DFT results

IrTi2HfSi4 in Pm, no. 6, (001) plane strained biaxially by +3%, remaining dimensions unchanged
functional: MACE-MPA-0 (machine-learned potential)
energy difference ΔE with respect to the unstrained lattice: 24.11 meV atom⁻¹
average in-plane stress (tensile positive): 7.935 GPa

RuZrGe2Si2 in C2, no. 5, ε_[010] = -3%, uniaxial
functional: GGA-PBEsol
energy difference ΔE with respect to the unstrained lattice: 6.126 meV atom⁻¹
σ_uniaxial (tensile > 0): -4.773 GPa

C54 titanium disilicide in Fddd, no. 70, +1% (001) biaxial strain
functional: PET-OMat-S (machine-learned potential)
energy difference ΔE with respect to the unstrained lattice: 2.357 meV atom⁻¹
average in-plane stress (tensile positive): 2.673 GPa

sodium nitrite in Imm2, no. 44, (100) plane strained biaxially by -3.6%, remaining dimensions unchanged
functional: DFT-LDA
energy difference ΔE with respect to the unstrained lattice: 12.02 meV atom⁻¹
average in-plane stress (tensile positive): -4.645 GPa